Computed values

Zn2RbCsAs2 (P-3m1) by r2SCAN+rVV10 → density of states effective mass for electrons 0.14 m_e, effective density of states in the conduction band at room temperature 1.3e+18 cm^-3, energy distance from the lowest conduction band to the next 0.54 eV, mh* 0.41 m_e, hole density-of-states effective mass 1.2 m_e, effective DOS Nv (T = 300 K) 3.2e+19 cm^-3
Sc5Rh3 (P63/mcm) by DFT-r2SCAN → ΔEf -0.78 eV per atom
PtTeS (P3m1) by r2SCAN+rVV10 → unscreened plasma energy of the conduction electrons 2.49 eV, smallest eigenvalue of the unscreened plasma frequency tensor 2.39 eV, lowest plasmon energy 20.56 eV, solar absorptance at zero transmittance 43 %, luminous transmittance of a 10 nm thick film 16 %, hyperbolic spectral bandwidth Δ(ħω) 0.00 eV
C10H13N5OS (C2) by r2SCAN+rVV10 → 2p orbital population per N atom (occupied states) 3.3, DOS-weighted average of E − E_VBM over occupied N 2p states -6.17 eV, 3p orbital population per S atom (occupied states) 4.4, DOS-weighted average of E − E_VBM over occupied S 3p states -2.34 eV
Pt3Pd2 (I4/mmm) by DFT-r2SCAN → CIELAB lightness L* 90, a* value 0.00, CIE 1976 b* coordinate 4, C*ab 4
Rb2TlGe2Cl7 (C2/m) by r2SCAN+rVV10 shifted to the HSE06 gap → refractive index extrapolated to infinite wavelength 2.07, ε_inf 4.29, refractive index at 589 nm 2.31, birefringence Δn at long wavelengths 0.089, birefringence value (Δn) at λ = 589 nm 0.292, direct-transition absorption onset at α = 1 × 10⁴ cm⁻¹ 2.25 eV
Cu6PdMg12 (Im-3) by DFT-r2SCAN → imaginary part of the dielectric constant due to interband transitions at 0.5 eV 91, imaginary part of the dielectric constant due to interband transitions at 0.75 eV 84, imaginary part of the dielectric constant due to interband transitions at 1 eV 98, imaginary part of the dielectric constant due to interband transitions at 1.25 eV 56, imaginary part of the dielectric constant due to interband transitions at 1.5 eV 31, imaginary part of the dielectric constant due to interband transitions at 2 eV 14
PbAlO4B (Pbcn) by DFT-r2SCAN → mean Pb Bader volume 23.6 Å3, mean Al Bader volume 3.2 Å3, mean B Bader volume 1.6 Å3, mean O Bader volume 13.5 Å3
NiGd (Cmcm) by DFT-r2SCAN → magnetization 2.13 T, spin polarisation at the Fermi level 12 % [measured: saturation moment per atom = 3.7 μB (bulk magnetization)]
BaAs3 (P21/c) by r2SCAN+rVV10 shifted to the HSE06 gap → calculated absorption onset energy minus bandgap 0.25 eV, direct-transition absorption onset at α = 10 × 10⁴ cm⁻¹ 1.99 eV, α_dir(589 nm) 18 per μm, photovoltaic efficiency limit of a 0.5 μm film from direct optical transitions 22.4 %
Ga3PtMg3Si2 (P-62m) by DFT-r2SCAN → N(EF) including spin-orbit coupling 0.17 per eV per atom
Ba6BiAs2Cl3 (C2/m) by r2SCAN+rVV10 → 5p orbital population per Ba atom (occupied states) 6.0, DOS-weighted average of E − E_VBM over occupied Ba 5p states -13.53 eV, 6s orbital population per Bi atom (occupied states) 1.8, DOS-weighted average of E − E_VBM over occupied Bi 6s states -9.19 eV, 6p orbital population per Bi atom (occupied states) 5.0, DOS-weighted average of E − E_VBM over occupied Bi 6p states -0.69 eV